Calculated properties

Formula	Symmetry	Method	Result
ZrLiAs	P4/nmm	r2SCAN+D4	maximum plasma frequency over all directions 3.60 eV; resistivity scaling figure of merit ρ0 × λ 22.9 10⁻¹⁶ Ω m²; ρ0λ along the optimal transport axis 17.7 10⁻¹⁶ Ω m²; highest ρλ among the transport axes 26.7 10⁻¹⁶ Ω m²
ZrSi2-type hafnium disilicide	-	r2SCAN+rVV10	maximum plasma frequency over all directions 4.66 eV